Simulation summary

O5 S1 Sb1 Sc1 Zn2 (P1)
functional: GGA-PBEsol
lowest optical phonon frequency at Γ (imaginary shown as negative): 86.72 1/cm
⟨ε∞⟩: 5.652
mean long-wavelength refractive index: 2.377

Sr2ZnPbS4 (P2/m)
functional: GGA-PBEsol
volume per atom: 23.9 A^3/atom

Ag1 Sn1 Sr2 (C2)
functional: r2SCAN+D3(BJ)-ATM
volume per atom: 32.6 A^3/atom

Pt2 Sc1 Zn3 (Cmmm)
functional: HSEsol
computed E_gap: 0.00 eV

Co2 Ni1 P6 Si3 (C2), -2.4% biaxial strain in the (010) plane
functional: r²SCAN
unit cell dimension a: 11.52 angstrom
b-axis lattice constant: 5.129 angstrom
unit cell dimension c: 7.131 angstrom
density ρ: 3.800 g/cm^3
mean NN distance: 2.165 angstrom
shortest Ni–neighbor distance in the first coordination shell: 2.164 angstrom

Al1 Cu1 Sn1 Te4 (I-4)
functional: r²SCAN
electron effective mass: 0.39 mₑ

AlGaPBi (Cc)
functional: r²SCAN
lowest optical phonon frequency at Γ (imaginary shown as negative): 59.28 1/cm

Mg2Pb3S5 (R-3m)
functional: r2SCAN+rVV10
harmonic mean of the directional hole effective masses: 0.253 mₑ

Ba3Zn2O5 (Immm)
functional: GGA-PBEsol
ΔHf: -2.07 eV atom⁻¹

Hg1 S2 Te1 Zn2 (P3m1)
functional: GW (G0W0@HSE06)
computed min. direct gap: 0.995 eV

In1 N4 Sc1 Y2 (P4/mmm), -1% biaxial strain in the (001) plane
functional: r²SCAN
volume per atom: 13.3 A^3/atom

copper(II) cyanamide (CuCN2) (Cmcm)
functional: r2SCAN-L
remark: doubtful: a missing or small moment may come from starting with too little spin, or none
N(E) within ~0.4 eV of EF: 0.540 states/eV per atom